monoclinic ZnV$_{2}$O$_{6}$ in C2, Vac$_\text{O}^{0}$ center (site 2 of 3), 36-atom cell by HSEsol → calculated HOMO-LUMO energy gap ΔE$_{HL}$ 1.195 eV, net spin magnetic moment per cell 2 Bohr magnetons, maximum site-projected spin moment 0.687 Bohr magnetons